* otherwise H-covered Si(001)-2×1, band of the scissor of NH2 bonded to Ge (one mode per cell) at the reacting site after the step NH3(g) → NH2* + H* (at the two atoms of one dimer (bare Ge and bare Ge)), 2.4 nm² cell: r²SCAN+rVV10 (remark: not checked against measurements; this method's intensities are noisy on Si and Ge, and weak ones by twofold or more; the product may have lower forms) out-of-plane IR intensity per cell 3.7 km/mol
* α-cristobalite SiO$_2$(101) surface with 4.9 single silanol groups per nm², band of the symmetric C-H stretch of CH3 bonded to C (mixed with the symmetric C-H stretch of CH2 bonded to two C; one mode per cell) at the reacting site after the step O-H* + Si(nPr)Cl3 → O-Si(nPr)Cl2* + HCl, computational cell 1.6 nm² in area: rev-vdW-DF2 (remark: not checked against measurements; the product may have lower forms) out-of-plane IR intensity per cell 1.0 km/mol